Formula, Symmetry, Case, Theory, Remark, Result, observed
Ba2Ga6O11, "Pnnm, No. 58", "point defect V_Ba, 4g site at (0.03, 0.15, 0)", HSE06, further charges may be stable, transition level above valence band (+2/0) 0.13 eV; transition level below conduction band (+2/0) 4.41 eV; transition level above valence band (0/-1) 0.46 eV; transition level below conduction band (0/-1) 4.08 eV, -
In2AlAs3, "I-4m2, No. 119", point defect As_Al, HSE06, -, transition level above valence band (+2/+1) 0.22 eV; transition level below conduction band (+2/+1) 0.91 eV; transition level above valence band (+1/0) 0.60 eV; transition level below conduction band (+1/0) 0.52 eV, -
4H-carborundum, -, "point defect N_C, Wyckoff site 2b, x = 1/3, y = 2/3, z = 0.44", HSE06, further charges may be stable, transition level above valence band (+1/0) 3.09 eV, "SiC (4H, P63mc): defect level below the conduction band 50 meV (for N, donor, hexagonal site h)"
Ag2SnGeS4, Pmn21, Sb on Sn's site, DD-RSH-CAM, -, transition level above valence band (+1/0) 1.41 eV; transition level below conduction band (+1/0) 0.93 eV; transition level above valence band (0/-1) 1.76 eV; transition level below conduction band (0/-1) 0.58 eV, -
SrZr(PO4)2, "P-1, No. 2", point defect Sr_i, r2SCAN with HSE06 band edges, further charges may be stable, transition level above valence band (+1/0) 5.22 eV; transition level below conduction band (+1/0) 0.87 eV, -
Ba3(AsO4)2, R-3m, As vacancy, r2SCAN with HSE06 band edges, -, transition level above valence band (+2/+1) 2.11 eV; transition level below conduction band (+2/+1) 4.17 eV, -
Cu3VTe3S, "R3m, No. 160", point defect Pm_Cu, HSE06, further charges may be stable; 4f levels left out, transition level above valence band (+1/0) 0.07 eV; transition level below conduction band (+1/0) 0.98 eV, -
HfO2, Pca21, Mn on Hf's site, r2SCAN with HSE06 band edges, further charges may be stable, transition level above valence band (+1/0) 0.81 eV; transition level below conduction band (+1/0) 5.28 eV; transition level above valence band (0/-1) 2.29 eV; transition level below conduction band (0/-1) 3.79 eV; transition level above valence band (-1/-2) 3.12 eV; transition level below conduction band (-1/-2) 2.96 eV, -